With BEEF-vdW, we obtain for AsRhS (space group Pmn2₁, no. 31) a modulus of rigidity (Hill average) of 72.85 GPa, a polycrystalline Young's modulus (Hill) of 183.4 GPa, a Poisson's ratio from the Hill-averaged bulk and shear moduli of 0.259, a polycrystalline P-wave velocity of 5.796 km/s, a polycrystalline transverse sound velocity of 3.308 km/s and a Debye temperature derived from elastic moduli of 422.0 K. With LDA, we obtain for AgCoCu₂ (space group Pmm2, no. 25) a net magnetic moment μ of 0.40 μB per atom. Calculations on boron monoselenide (space group R3̄m, no. 166) (at 4 GPa) with r²SCAN+D4 yield a m_e* of 0.32 m₀. Calculations on Al₃NiPtRh (space group P4mm, no. 99) with PBEsol yield a mean atomic volume of 13.1 Å3/atom. Calculations on Se₇Sn₃Te₃Ti₂ (space group P3m1, no. 156) with HSE06 yield a calculated bandgap of 0.00 eV. With vdW-DF-cx, we obtain for BiBrCa₄Te₂ (space group Cccm, no. 66) (remark: doubtful: it includes the strain energy of another functional's geometry) an E_f of -1.63 eV/atom. With r²SCAN, we obtain for Ga4NAs3 (space group Cm) (at 10 GPa) a lattice constant a of 12.23 angstrom, a lattice constant b of 3.695 angstrom, a cell length c of 6.399 angstrom, a volumetric mass density of 6.053 g/cm3, a mean NN distance of 2.148 angstrom and a minimum distance from As to its nearest neighbors of 2.301 angstrom. Calculations on VO2 (space group I41/amd) with HSE06 yield a net magnetic moment μ of 0.33 μB per atom. With PBEsol, we obtain for B₂LaTi₂ (space group I4/mmm, no. 139) an E_f of -0.12 eV/atom. With HSE06+BSE, we obtain for BBe₂HO₃ (space group R3̄c, no. 167) ((0001)-plane biaxial strain: +3%) a lowest direct exciton binding energy of 1.372 eV, an energy of the lowest optically active exciton of 6.274 eV and a refractive index n at 589 nm with electron-hole interaction of 1.668. Calculations on C₂CoPu (space group Amm2, no. 38) ((001)-plane biaxial strain: +2.25%) with vdW-DF2 yield a calculated bandgap of 0.00 eV. Calculations on digallium pentatelluride (space group I4/m, no. 87) (+1% [100] uniaxial strain) with r²SCAN yield a strain energy E_s of 0.293 meV per atom and a σ_uniaxial (tensile > 0) of 0.365 GPa. Calculations on Co3Ge2 (space group R-3m) with PBEsol yield a net magnetic moment μ of 0.17 μB per atom. With PET-OMat-S (machine-learned potential), we obtain for Ir2Ni3 (space group I4/mmm) a second-order elastic constant C44 of 159.8 GPa, a Poisson's ratio from the Hill-averaged bulk and shear moduli of 0.300, a polycrystalline P-wave velocity of 5.074 km/s, a polycrystalline transverse sound velocity of 2.710 km/s and a Debye temperature derived from elastic moduli of 389.6 K. With rVV10, we obtain for scheelite-type CaMoO4 (space group I41/a) (remark: doubtful) a hole eff. mass (directional harmonic avg.) of 2.159 m₀. With DD-RSH-CAM, we obtain for PdF2-type nickel fluoride (up-up-down-down magnetic structure) a net magnetic moment μ of 0.00 μB per atom. Calculations on C₁₁H₂₀As₂O₃ (space group P1, no. 1) with LDA (remark: doubtful: it includes the strain energy of another functional's geometry) yield an E_f of -0.28 eV/atom. With r²SCAN, we obtain for AgNi₃ (space group Pm3̄m, no. 221) (remark: doubtful) an average DOS within approximately ±0.2 eV of the Fermi level of 1.000 states/eV per atom and a mean Fermi speed of 3.247 10⁵ m/s. Calculations on Ir₆MnTi (space group P6̄m2, no. 187) with r²SCAN yield a net magnetic moment μ of 0.31 μB per atom. With PBEsol, we obtain for Pb2RuTaO6 (space group P4/mmm) (+2% biaxial strain in the (110) plane) a net magnetic moment μ of 0.10 μB per atom. Calculations on AlAuMg₃PtY₃ (space group P6̄, no. 174) with PBEsol yield a reflectivity at 589 nm of 62.40 %, a n at 589 nm of 2.200, an extinction coefficient at 589 nm of 3.628, a n at 193 nm of 1.056 and an extinction coefficient at 193 nm of 1.944. With optB88-vdW, we obtain for AsAuSe (space group P2₁/m, no. 11) (at 6 GPa) (remark: doubtful) an average DOS within approximately ±0.2 eV of the Fermi level of 0.356 states/eV per atom. Calculations on Sr2Ni2SnSi3 (space group Cm) (+0.75% uniaxial strain along [100]) with SG4 yield a calculated bandgap of 0.00 eV. Calculations on Au₄Ge (space group P4/nbm, no. 125) with r²SCAN+SOC yield a calculated bandgap of 0.00 eV.